DFT results

MnRu (P4/mmm) was studied in GGA-PBEsol, where its lattice constant a equals 2.608 Å, its lattice constant c equals 3.592 Å, its density equals 10.60 g/cm³ and its mean distance to the nearest neighbour equals 2.574 Å.